First-principles data

At the transition-state theory on optB88-vdW//r2SCAN+rVV10 (no better than guessing on published processes) level, the initial uptake of MoCl5 with no inhibitor on bare Mo(110) versus α-cristobalite SiO2(101) with 4.9 Cl per nm² (precursor at 10 Pa) (remark: r2SCAN+rVV10 missed its lab check on sticking probabilities; first steps on ideal surfaces, not a film's selectivity; the limits are for a further step that takes 1 s or no time; this approach missed its lab check on selectivity; uptake on Mo(110) may be too high) shows a lower limit of log10 of the uptake rate on Mo(110) over that on chlorinated cristobalite (400 °C) of 12.1, a lower limit of log10 of the uptake rate on Mo(110) over that on chlorinated cristobalite (550 °C) of 10.8, a upper limit of log10 of the uptake rate on Mo(110) over that on chlorinated cristobalite (400 °C) of 13.6 and a upper limit of log10 of the uptake rate on Mo(110) over that on chlorinated cristobalite (550 °C) of 14.0.